We ran r2SCAN on YZnGaO₄ in P4₁22 and found that its V/N is 12.1 A^3/atom.
We ran PBEsol on Ti₅B₈N in R3̄m (compare: mixture) and found that its V0 (PBEsol) is 8.52 A^3/atom and its E_form at the PBEsol level is -1.208 eV per atom.